Simulation summary

- rhombohedral CoHfF6 (space group R-3): a learned potential, on slabs that it relaxed and DFT didn't weighted surface energy ⟨γ⟩ from the Wulff construction (slabs optimised with an ML potential, not with DFT) 0.45 J m-2, surface area share of the dominant form in the equilibrium morphology (slabs relaxed by ML potential, not DFT) 99 %, Wulff shape flatness (MLIP-relaxed slabs, no DFT relaxation) 1, elongation of the Wulff construction from slabs optimized with a machine learning interatomic potential but not with DFT 1.04, equilibrium morphology sphericity (slabs optimised by ML potential, not by DFT) 0.81
- LiNiN (space group P21/c): a learned potential, on slabs that it relaxed and DFT didn't weighted surface energy ⟨γ⟩ from the Wulff construction (slabs optimised with an ML potential, not with DFT) 1.23 J m-2, surface area share of the dominant form in the equilibrium morphology (slabs relaxed by ML potential, not DFT) 19 %, Wulff shape flatness (MLIP-relaxed slabs, no DFT relaxation) 1.24, elongation of the Wulff construction from slabs optimized with a machine learning interatomic potential but not with DFT 1.06, equilibrium morphology sphericity (slabs optimised by ML potential, not by DFT) 0.94